First-principles data

Calculations on a dilute Se solute in MgTi5N6 (C2/m) with DFT-r2SCAN yield a solution energy of Se on the N site of 2.51 eV, a ΔH_sol(Se on N site) at saturation of 5.46 eV and a change in supercell volume on replacing one nitrogen atom with selenium of 15.8 Å³.